## SiO2 (amorphous, dried, strained and exposed Si, free OH: 1.4/nm²), N atom (bonded to 2 C and Zr, and to Si of the surface; one of 2 alike) of intact adsorbed Zr(NMe2)4, at a coverage of 0.69/nm²
r2SCAN ΔSCF on r2SCAN+rVV10 geometries results
remark: not checked against measurements; one small patch, and a learned potential made the glass; the surface is metastable, as it has a lower form
core-level N 1s binding-energy shift (relative to N bonded to 2 C and Zr in gaseous Zr(NMe2)4): 2.15 eV
initial-state part of the N 1s shift (relative to N bonded to 2 C and Zr in gaseous Zr(NMe2)4): 2.68 eV
final-state (screening) part of the N 1s shift (relative to N bonded to 2 C and Zr in gaseous Zr(NMe2)4): -0.53 eV

## bare Pnma-NiSi(010) (shortest cell edge along b), surface Ni atom (bonded to 4 Si, and to C and Ni of the adsorbate; 0.3 Å above the adsorbate-free surface's top heavy atom) beside intact adsorbed Ni(CO)4, at a coverage of 0.89/nm²
PBEsol ΔSCF on r2SCAN+rVV10 geometries results
remark: its lab check passed, but had no case like this; the thin slab distorts; the surface is metastable, as it has a lower form; partly dissociated, with a bond stretched by over 18%; at best metastable, as a reacted form is lower
core-level Ni 2p3/2 binding-energy shift (relative to the substrate's own line): 0.05 eV

## clean (100) face of germanium with p(2×2)-ordered buckled dimers, band of the C-H stretch of CH3 bonded to N (the higher in wavenumber of 2 such; 2 modes per cell) at the reacting site after the step SiMe3(NMe2) → SiMe3* + NMe2*, 1.3 nm² supercell
GGA-PBEsol results
remark: the product may have lower forms
harmonic wavenumber (intensity-weighted mean): 2923 cm-1

## chlorinated monoclinic HfO2(-111), with 9.2 Cl per nm², ligand transfer Cl* + Ga(CH3)3 → CH3* + GaCl(CH3)2, which hands CH3 to a top Hf atom (originally bonded to 4 O and 3 Cl), 1.31 nm² cell
RPBE//r2SCAN+rVV10 results
remark: not checked against measurements; includes the strain of a crowded layer
adsorption energy before reaction (negative if bound): 0.23 eV

## surface step AlH(CH3)2(ads) → AlH(CH3)(ads) + CH3(ads) on Al/Rh-terminated RhAl(110) with a preadsorbed F coverage of 11.9 nm⁻², 1.01 nm² surface supercell
optB88-vdW//rev-vdW-DF2 results
remark: the same calculation in rev-vdW-DF2 missed its lab check on clean surfaces' barriers; the layer has a lower arrangement that the search missed; the surface itself rearranges; may include a further rebuilding of the surface
energy of the transition state relative to the gas-phase reactant: -2.79 eV

## amorphous In-Ga-Zn oxide (In:Ga:Zn = 1:1:2), Ga atom (bonded to 4 O; 2.80 Å from the defect) at interstitial H (charge +1; as a hydroxyl; nearest metals Zn at 2.3 Å, Zn at 2.4 Å, Ga at 2.8 Å, Zn at 3.1 Å and Ga at 3.2 Å)
HSE06 on r2SCAN geometries results
remark: such values missed their lab check; a learned potential made the glass; the sign means little, as η is near 1
quadrupole coupling C_Q of ⁷¹Ga: 12.1 MHz

## bare β-Si3N4(0001), O atom (in C12H9Co2O6; bonded to C, and to Si of the surface; O-C 1.32 Å, O-surface Si 1.69 Å; one of 2 alike) of reacted dicobalt hexacarbonyl tert-butylacetylene (split into C12H9Co2O6 (on N and Si) and H (on N)), coverage 0.67 per nm²
r2SCAN ΔSCF on r2SCAN+rVV10 geometries results
remark: not checked against measurements; the surface is metastable, as it has a lower form; other products may be lower
core-level O 1s binding-energy shift (relative to O bonded to C in gaseous CCTBA): -1.70 eV
initial-state part of the O 1s shift (relative to O bonded to C in gaseous CCTBA): -0.77 eV
final-state (screening) part of the O 1s shift (relative to O bonded to C in gaseous CCTBA): -0.93 eV

## hydrogen-terminated silicon (100)-(2×1) with singly capped dimer atoms and 5.1 × 10¹⁴ cm⁻² of bromine in place of hydrogen, recoil ejection of SiBr from the surface, 1.18 nm² cell, 0 K, initial velocity along the outward normal given to the whole SiBr unit, which is anchored by 3 Si-Si bonds and whose Si sits 2.08 Å below the top atom
r²SCAN results
remark: on a coarse k-mesh that may miss the band edges
calculated band gap of the slab (before the kick): 1.59 eV

## zinc oxide, substitutional antimony on the zinc site (Sb_{Zn}), spin-polarized, total moment 0 μB at charge state +3 and 1 μB at charge state +2, not the lowest-energy structure but a metastable one at charge state +2
DD-r2SCAN results
remark: one charge is never the lowest (negative U); such values missed their lab check
vertical photoionization energy (electron release from charge +2): 2.17 eV
vertical emission energy if radiative (hole capture at charge +2): 1.18 eV

## gas-phase oxidative addition Rh(hfac)(CO) + CH3CH2I → Rh(C2H5)(hfac)I(CO), hfac: hexafluoroacetylacetonate
ωB97M-V//ωB97X-D3(BJ) results
remark: this method missed its lab check on transition metals' reaction enthalpies
reaction enthalpy at 298 K: -154.7 kJ/mol
Gibbs energy of reaction at 100 °C and 1 bar: -83.9 kJ/mol
Gibbs energy of reaction at 200 °C and 1 bar: -64.1 kJ/mol
Gibbs energy of reaction at 300 °C and 1 bar: -44.5 kJ/mol
Gibbs energy of reaction at 400 °C and 1 bar: -24.8 kJ/mol

## molybdenum phosphide (P-6m2, no. 187), suspended (11-20)-oriented film, 1.13 nm in thickness,, thickness: 7 atomic layers, top-side adsorbate: ordered F at 5.6 atoms/nm², temperature: 300 K, transport direction: [0001], partitioning: atomic-sphere projection
r²SCAN results
remark: magnetic here, unlike the bulk, perhaps spuriously; functionals differ widely on its moments
share of the ballistic conductance (on the adsorbed F): 2.4 %
share of the ballistic conductance (layer 1 from the top, Mo/P): 27.7 %
share of the ballistic conductance (layer 2 from the top, Mo/P): 11.6 %
share of the ballistic conductance (layer 3 from the top, Mo/P): 11.8 %
share of the ballistic conductance (layer 4 from the top, Mo/P): 12.3 %
share of the ballistic conductance (layer 5 from the top, Mo/P): 9.6 %

## gaseous Cr(CO)3, name: tricarbonylchromium
B2GP-PLYP-D3(BJ)//ωB97X-D3(BJ) results
remark: this method's mean absolute error is over its lab check's limit; a ground state's spin is unsure
adiabatic electron affinity: 1.26 eV

## otherwise clean InP(110), reaction In(CH3)2* → InCH3* + CH3* (decomposition of an adsorbed fragment; the group's CH3 moves to a surface In atom that is bonded to its site, and its In atom bonds to a surface In atom that is bonded to its site) at two bonded surface atoms (In-CH3 and P-In(CH3)2), 1.47 nm² cell
rev-vdW-DF2//r2SCAN+rVV10 results
remark: r2SCAN+rVV10 missed its lab check on barriers; the surface rearranged as it relaxed
activation barrier (from the start of the path): 0.60 eV
reverse barrier: 0.53 eV

## intermetallic Ru2Al3 (I4/mmm, no. 139), Os2Al3-type, (010)[100] shear, other stress components relaxed
r²SCAN results
shear modulus (at small strain): 138 GPa

## gas-phase reaction Zr(NiPr2)(OMe)3 → ZrH(OMe)3 + iPrN=CMe2
transition-state theory on r2SCAN-D4//PBE0-D3(BJ) results
remark: not checked against measurements; the saddle lies below the separated products
log10 of the high-pressure rate constant in s⁻¹ (300 °C): -0.9
log10 of the high-pressure rate constant in s⁻¹ (400 °C): 1.2

## cristobalite-like germanium diselenide (I-42d, no. 122), substitutional bismuth on the germanium site (Bi_{Ge})
r2SCAN+rVV10 with HSE06 band edges results
remark: a charge may not be stable; such peaks were too low in GaN; this method missed its lab check on levels
emission peak if radiative (electron capture at charge 0): 1.09 eV

## wurtzite GaN (P63mc), B on Ga's site next to F on N's site, charge +1, spin 1/2, about C1 symmetry, nucleus: N with 4 Ga at 1.93 to 1.96 Å, 1.96 Å from the atom with the most spin
DD-PBE0 on HSE06 geometries results
remark: this charge is never the stable one
isotropic ¹⁴N hyperfine coupling a: 39.3 MHz
axial ¹⁴N hyperfine coupling b (A∥ = a + 2b): 3.13 MHz
quadrupole coupling eQVzz/h of ¹⁴N: 0.42 MHz
net spin on the atom (in its Voronoi cell): 0.074 electrons

## reaction Ru(CH2CHCHCH2)(PhEt)* → Ru(CH2CHCHCH)(PhEt)* + H* on Ru(10-15) precovered with 5.9 CO per nm², 1.69 nm² cell, PhEt: ethylbenzene
harmonic transition-state theory on r2SCAN+rVV10//rev-vdW-DF2 results
remark: the same calculation in rev-vdW-DF2 missed its lab check on clean surfaces' barriers; an adsorbed state may be short-lived; may be too fast, as any rise to the separated fragments isn't counted
log10 of the forward rate constant in s⁻¹ (200 °C): 7.2
log10 of the forward rate constant in s⁻¹ (300 °C): 8.1
log10 of the forward rate constant in s⁻¹ (400 °C): 8.7

## TS3 for Si-N bond rupture in SiF3-NHBH2, a cluster representing SiBN, by HF together with H3O⁺ in aqueous solution, 3 further explicit waters, etchant at 1 mol/L, its parts already together, associative path; at this point: Si-N breaks
ωB97M-V/SMD//B3LYP-D4 results
Si-N Wiberg bond order (bond to the leaving group): 0.24
intrinsic atomic orbital charge on the central Si: 2.12 e
intrinsic atomic orbital charge on the leaving N: -0.82 e

## crystalline InP (F-43m) containing 6.25 As_P impurities per hundred P sites (1.2×10²¹ cm⁻³), non-SOC calculation, ordered array of charge-neutral dopants, undoped r2SCAN+rVV10 cell parameters
r²SCAN results
remark: the same calculation in HSE06 missed its lab check
calculated change in the band gap on doping (between the host-like band edges): -0.029 eV

## sigma-9 (221)[1-10] symmetric tilt grain boundary in bcc Mo containing Ar, areal solute density 1/0.89 nm⁻²
GGA-PBEsol results
remark: the same calculation in r2SCAN missed its lab check
segregation energy from a substitutional site in bulk Mo (negative if bound) (most stable site): -2.26 eV

## oxygen interstitial near the heterointerface of an amorphous ZrO2 film on amorphous Al2O3, 4.4 Å into the amorphous ZrO2 from interface 2, bonded to 2 O + 1 Zr at charge +2, bonded to 3 Zr at charge -2, Fermi level at the VBM of amorphous ZrO2, against O2 molecules
HSE results
remark: one site in one model; includes a wider rearrangement of the stack; the defect moves or rebonds away from this site; its depth differs with its charge; not checked against measurements
formation energy (charge -2): 4.45 eV

## titanium monosilicide (Pnma, no. 62), vacancy-assisted nickel migration, on the Si site, paired with a V_Si, axes b < c < a
r²SCAN results
Bader charge of Ni (in the lowest state): -1.52 e
magnetic moment of Ni (in the lowest state): 0.03 μB
relaxation volume (in the lowest state): -4.1 Å³
shortest Ni-Si distance (in the lowest state): 2.30 Å
shortest Ni-Ti distance (in the lowest state): 2.50 Å

## InGaZnO4 (R3m) with Si on 4% of the Ga sites (4.9×10²⁰ cm⁻³), crystal with Ga and Zn in separate layers, periodic array of neutral dopants, at the undoped r2SCAN lattice, no spin-orbit coupling
r²SCAN results
remark: not checked against measurements
band velocity relative to the undoped band's (corrected for the array's band folding, at the Fermi surface): 1
spectral weight kept by the unfolded band (at the Fermi surface): 99 %
share of the band on Si (at the Fermi surface): 0.4 %
share of the band on the replaced atom before doping (at the Fermi surface): 0.6 %